Calculations on Al2Rh4O9 [P321] (temperature: 300) with r2SCAN meta-GGA yield a κ_L along c at room temperature (r2SCAN-BTE) of 17.52 W m-1 K-1.